Relaxed structures from a DFT study of Zn at the Σ11 (332)[1-10] symmetric tilt grain boundary in fcc Cu

They can include metastable forms and reference structures, such as a clean host or a free molecule. Learned potentials proposed many of the starting structures, and made any amorphous part.

A bicrystal and its third vector (Cu247Zn), relaxed in r2SCAN:
248
Lattice="10.1135 0 0 5.0567 11.8591 0.0012 -0.0001 0.0024 24.1501" pbc="T T T"
Cu 1.264 0.139 0.597
Cu 3.793 0.14 0.597
Cu 6.321 0.14 0.597
Cu 8.849 0.14 0.597
Cu 2.529 2.31 0.652
Cu 5.057 2.31 0.653
Cu 7.585 2.31 0.653
Cu 10.113 2.31 0.652
Cu 3.793 4.413 1.071
Cu 6.321 4.413 1.072
Cu 8.849 4.413 1.071
Cu 11.378 4.412 1.069
Cu 5.057 6.717 1.41
Cu 7.585 6.717 1.41
Cu 10.113 6.717 1.41
Cu 12.642 6.717 1.41
Cu 6.321 8.961 1.49
Cu 8.849 8.961 1.49
Cu 11.378 8.961 1.489
Cu 13.906 8.961 1.49
Cu 5.056 10.943 2.372
Cu 7.585 10.943 2.372
Cu 10.114 10.943 2.371
Cu 12.642 10.943 2.371
Cu 1.264 1.304 2.704
Cu 3.793 1.304 2.705
Cu 6.321 1.305 2.705
Cu 8.849 1.304 2.705
Cu 2.528 3.45 2.99
Cu 10.114 3.45 2.99
Cu 5.057 3.45 2.992
Cu 7.585 3.45 2.992
Cu 3.793 5.653 3.298
Cu 6.321 5.653 3.299
Cu 8.849 5.653 3.298
Cu 11.378 5.652 3.296
Cu 5.057 7.887 3.576
Cu 7.585 7.887 3.576
Cu 10.113 7.887 3.576
Cu 12.642 7.887 3.576
Cu 6.321 9.938 4.195
Cu 8.849 9.937 4.195
Cu 11.378 9.937 4.194
Cu 13.906 9.937 4.195
Cu 2.528 0.228 4.625
Cu 5.057 0.227 4.626
Cu 7.585 0.227 4.626
Cu 10.114 0.228 4.625
Cu 1.264 2.406 4.928
Cu 3.793 2.407 4.929
Cu 6.321 2.407 4.929
Cu 8.849 2.407 4.929
Cu 2.528 4.591 5.213
Cu 5.057 4.592 5.217
Cu 7.585 4.592 5.217
Cu 10.114 4.591 5.213
Cu 3.793 6.786 5.521
Cu 6.321 6.786 5.524
Cu 8.849 6.786 5.521
Cu 11.378 6.785 5.517
Cu 5.057 8.896 6.033
Cu 7.584 8.896 6.033
Cu 10.113 8.896 6.032
Cu 12.642 8.896 6.032
Cu 6.321 11.003 6.55
Cu 8.847 11.004 6.547
Cu 11.378 11.002 6.547
Cu 13.908 11.004 6.547
Cu 2.528 1.337 6.855
Cu 5.057 1.337 6.855
Cu 7.585 1.337 6.855
Cu 10.114 1.337 6.855
Cu 3.793 3.522 7.143
Cu 6.321 3.522 7.144
Cu 8.849 3.522 7.143
Cu 11.378 3.52 7.142
Cu 2.529 5.697 7.439
Cu 5.057 5.701 7.446
Cu 7.585 5.701 7.446
Cu 10.113 5.697 7.439
Cu 11.378 7.847 7.86
Cu 3.795 7.853 7.868
Cu 6.321 7.854 7.871
Cu 8.847 7.853 7.868
Cu 5.058 9.903 8.499
Cu 7.584 9.903 8.499
Cu 10.109 9.907 8.489
Cu 12.647 9.907 8.489
Cu 1.264 0.278 8.775
Cu 3.79 0.278 8.774
Cu 6.321 0.276 8.774
Cu 8.852 0.278 8.774
Cu 2.529 2.48 9.08
Cu 5.057 2.478 9.08
Cu 7.585 2.478 9.08
Cu 10.114 2.48 9.079
Cu 3.795 4.622 9.369
Cu 6.321 4.623 9.37
Cu 8.847 4.622 9.369
Cu 11.378 4.622 9.368
Cu 5.06 6.845 9.695
Cu 7.582 6.845 9.695
Cu 10.107 6.831 9.683
Cu 12.649 6.831 9.683
Cu 3.804 8.826 10.59
Cu 6.321 8.826 10.591
Cu 8.838 8.826 10.59
Zn 11.378 8.799 10.625
Cu 5.058 11.075 10.667
Cu 7.583 11.075 10.667
Cu 10.108 11.082 10.666
Cu 12.647 11.082 10.666
Cu 1.265 1.523 11.001
Cu 3.792 1.524 11.002
Cu 6.321 1.522 11.001
Cu 8.851 1.524 11.002
Cu 2.528 3.628 11.423
Cu 5.058 3.625 11.424
Cu 7.585 3.625 11.424
Cu 10.114 3.628 11.423
Cu 3.795 5.798 11.477
Cu 6.321 5.798 11.477
Cu 8.847 5.798 11.477
Cu 11.378 5.801 11.476
Cu 5.059 9.56 12.733
Cu 7.583 9.56 12.733
Cu 6.321 11.733 12.676
Cu 8.846 11.733 12.677
Cu 11.377 11.734 12.677
Cu 13.909 11.733 12.677
Cu 10.106 9.564 12.751
Cu 12.649 9.564 12.751
Cu 6.32 7.454 13.147
Cu 11.377 7.447 13.168
Cu 3.794 7.452 13.151
Cu 8.848 7.452 13.151
Cu 2.528 5.149 13.486
Cu 5.057 5.149 13.486
Cu 7.585 5.149 13.486
Cu 10.113 5.149 13.486
Cu 1.264 2.905 13.564
Cu 3.792 2.905 13.565
Cu 6.321 2.904 13.567
Cu 8.849 2.905 13.565
Cu 2.527 0.927 14.454
Cu 5.055 0.924 14.454
Cu 7.586 0.924 14.454
Cu 10.114 0.927 14.454
Cu 6.321 10.566 14.785
Cu 8.846 10.567 14.788
Cu 11.377 10.566 14.789
Cu 13.909 10.567 14.788
Cu 5.057 8.418 15.07
Cu 7.584 8.418 15.07
Cu 10.112 8.418 15.077
Cu 12.643 8.418 15.077
Cu 3.792 6.213 15.377
Cu 6.321 6.214 15.375
Cu 8.849 6.213 15.377
Cu 11.377 6.209 15.382
Cu 2.528 3.978 15.653
Cu 5.056 3.98 15.654
Cu 7.585 3.98 15.654
Cu 10.113 3.978 15.653
Cu 1.264 1.931 16.279
Cu 3.792 1.93 16.279
Cu 6.321 1.93 16.277
Cu 8.849 1.93 16.279
Cu 5.057 11.641 16.708
Cu 7.584 11.641 16.708
Cu 10.113 11.64 16.708
Cu 12.642 11.64 16.708
Cu 6.321 9.46 17.008
Cu 8.849 9.46 17.01
Cu 11.377 9.46 17.012
Cu 13.906 9.46 17.01
Cu 5.056 7.274 17.294
Cu 7.585 7.274 17.294
Cu 10.113 7.273 17.296
Cu 12.642 7.274 17.296
Cu 3.792 5.08 17.601
Cu 6.321 5.081 17.6
Cu 8.849 5.08 17.601
Cu 11.377 5.079 17.603
Cu 2.528 2.972 18.116
Cu 5.057 2.973 18.115
Cu 7.585 2.973 18.115
Cu 10.113 2.972 18.116
Cu 1.264 0.865 18.63
Cu 3.793 0.864 18.63
Cu 6.321 0.864 18.63
Cu 8.849 0.864 18.63
Cu 5.056 10.529 18.935
Cu 7.585 10.529 18.935
Cu 10.113 10.529 18.936
Cu 12.642 10.529 18.936
Cu 3.792 8.343 19.222
Cu 6.321 8.344 19.222
Cu 8.849 8.343 19.222
Cu 11.377 8.343 19.223
Cu 5.056 6.164 19.523
Cu 7.585 6.164 19.523
Cu 10.113 6.164 19.524
Cu 12.641 6.164 19.524
Cu 3.792 4.014 19.952
Cu 6.321 4.015 19.952
Cu 8.849 4.014 19.953
Cu 11.377 4.014 19.953
Cu 2.528 1.965 20.575
Cu 5.056 1.965 20.575
Cu 7.585 1.965 20.575
Cu 10.113 1.965 20.575
Cu 6.321 11.589 20.853
Cu 8.849 11.59 20.853
Cu 11.377 11.59 20.853
Cu 13.906 11.59 20.853
Cu 5.056 9.386 21.159
Cu 7.585 9.386 21.159
Cu 10.113 9.386 21.159
Cu 12.642 9.386 21.159
Cu 3.792 7.24 21.445
Cu 6.321 7.24 21.445
Cu 8.849 7.24 21.445
Cu 11.377 7.24 21.446
Cu 2.528 5.02 21.777
Cu 5.056 5.02 21.777
Cu 7.585 5.02 21.777
Cu 10.113 5.02 21.777
Cu 2.528 0.794 22.74
Cu 5.057 0.794 22.74
Cu 7.585 0.794 22.74
Cu 10.113 0.794 22.74
Cu 3.792 3.039 22.661
Cu 6.321 3.039 22.662
Cu 8.849 3.039 22.661
Cu 11.377 3.038 22.661
Cu 6.321 10.347 23.079
Cu 8.849 10.348 23.079
Cu 11.377 10.348 23.079
Cu 13.906 10.348 23.079
Cu 5.056 8.244 23.498
Cu 7.585 8.244 23.498
Cu 10.113 8.245 23.498
Cu 12.642 8.245 23.498
Cu 3.792 6.074 23.553
Cu 6.321 6.073 23.553
Cu 8.849 6.074 23.553
Cu 11.378 6.074 23.553

A bicrystal and its third vector (Cu61Zn), relaxed in r2SCAN:
62
Lattice="2.5284 0 0 0 11.8591 0.0074 0.0002 0.0151 24.1818" pbc="T T T"
Cu 1.265 0.138 0.594
Cu 0.001 2.308 0.653
Cu 1.265 4.41 1.072
Cu 0.001 6.713 1.408
Cu 1.265 8.959 1.484
Cu 0.001 10.941 2.366
Cu 1.265 1.301 2.703
Cu 0.001 3.445 2.99
Cu 1.265 5.647 3.294
Cu 0.001 7.883 3.571
Cu 1.265 9.935 4.187
Cu 0.001 0.224 4.624
Cu 1.265 2.404 4.927
Cu 0.001 4.586 5.213
Cu 1.265 6.782 5.512
Cu 0.001 8.899 6.023
Cu 1.265 11.004 6.546
Cu 0.001 1.336 6.855
Cu 1.265 3.518 7.144
Cu 0.001 5.692 7.438
Cu 1.265 7.851 7.845
Cu 0.001 9.915 8.492
Cu 1.265 0.283 8.779
Cu 0 2.485 9.081
Cu 1.265 4.622 9.38
Cu 0.001 6.829 9.67
Zn 1.265 8.805 10.652
Cu 0.001 11.105 10.686
Cu 1.265 1.542 11.005
Cu 0.001 3.646 11.437
Cu 1.265 5.824 11.489
Cu 1.265 11.777 12.706
Cu 0.001 9.598 12.801
Cu 1.266 7.462 13.203
Cu 0.001 5.168 13.506
Cu 1.265 2.921 13.581
Cu 0.001 0.954 14.494
Cu 1.265 10.602 14.826
Cu 0.001 8.448 15.112
Cu 1.265 6.23 15.408
Cu 0.001 3.997 15.675
Cu 1.265 1.955 16.317
Cu 0.001 11.666 16.75
Cu 1.265 9.486 17.046
Cu 0.001 7.296 17.325
Cu 1.265 5.1 17.626
Cu 0.001 2.996 18.148
Cu 1.265 0.89 18.67
Cu 0.001 10.553 18.972
Cu 1.265 8.366 19.253
Cu 0.001 6.186 19.549
Cu 1.265 4.037 19.981
Cu 0.001 1.991 20.611
Cu 1.265 11.612 20.888
Cu 0.001 9.406 21.191
Cu 1.265 7.26 21.474
Cu 0.001 5.043 21.803
Cu 1.265 3.067 22.696
Cu 0.001 0.82 22.772
Cu 1.265 10.371 23.109
Cu 0.001 8.264 23.525
Cu 1.265 6.092 23.581
